Calculated properties

At the rev-vdW-DF2 level, a 2D form of ordered Hf0.8Zr0.2S2 (C2/m) (2-layer-thick film) shows an ionization energy of 6.51 eV.
At the r²SCAN+D4 level, the (110) surface of Ga2Si2O7 (C2/m) (14.5 Å film) shows an ionization energy of 8.26 eV.
At the LDA level, the (010) surface of Mg2CdTe3 (Cc) (13.7 Å film) shows an ionization energy of 5.87 eV.
According to PBEsol, the (100) surface of In2Se5 (I4/m) (10.9 Å film) has an ionization energy of 5.91 eV.
At the r²SCAN level, a 2D form of BiSb2GaSe6 (remark: doubtful) shows an ionization energy of 5.67 eV.
At the HISS level, TlHClBr (010) (Cm) (12.5 Å thick layer) shows an ionization energy of 6.87 eV.
At the LDA+SOC level, a (110)-oriented slab of lanthanum dititanate (thickness ≈ 12 Å, indices referred to the ordered cell, S substituted for the outermost O) shows an ionization energy of 6.44 eV.
At the PBEsol level, cesium tetrabromogallate (100) (Pnma) (12.2 Å thick layer) shows an ionization energy of 6.75 eV.
According to WC, Cs2CaClI3 (100) (Immm) (10.7 Å thick layer) has an ionization energy of 5.42 eV.
According to HSE06, LaCN2F (110) (P21/m) (12.6 Å thick layer) has an ionization energy of 6.00 eV.
According to HSE06, the (010) surface of MgCd3S2Te2 (Cm) (10.9 Å film) has an ionization energy of 6.15 eV.
According to HSE06, scheelite hafnium germanate (101) (8.8 Å thick layer) has an ionization energy of 7.22 eV.
At the PBEsol level, the (101) surface of Ca3W2N6 (I4/mmm) (11.4 Å film) shows an ionization energy of 4.05 eV.
According to PBEsol, a 2D form of Cu2SnCl6 has an ionization energy of 5.97 eV.
According to r²SCAN, the (11-20) surface of ZnAlSbTe (R3m) (8.7 Å film) has an ionization energy of 5.29 eV.
At the PBEsol level, copper(II) tantalate (001) (P-1) (17.8 Å thick layer) (remark: not the ground state) shows an ionization energy of 4.81 eV.